At the r2SCAN molecular dynamics level, the recoil ejection of HfCl4 from the surface of a-HfO2 with 6.7 OH per nm², modified by swapping OH for Cl at 6.7 per nm² (single trajectory, E_recoil = 11.8 eV, HfCl4 with its bridging ligands kicked collectively along the outward normal, 2 Hf–O + 4 Cl–Hf bonds to the surface, Hf depth 2.37 Å below the top atom, cell area 1.19 nm², 0 K) (remark: a learned potential made the glass) shows a kinetic energy of the HfCl4 centre-of-mass motion normal to the surface after 20.04 fs of 9.59 eV, a kinetic energy of the HfCl4 centre-of-mass motion normal to the surface after 44.04 fs of 6.21 eV, a kinetic energy of the HfCl4 centre-of-mass motion normal to the surface after 74.04 fs of 3.62 eV, a kinetic energy of the HfCl4 centre-of-mass motion normal to the surface after 110.04 fs of 2.30 eV, a kinetic energy of the HfCl4 centre-of-mass motion normal to the surface after 158.04 fs of 1.27 eV and a kinetic energy of the HfCl4 centre-of-mass motion normal to the surface after 227.04 fs of 0.73 eV.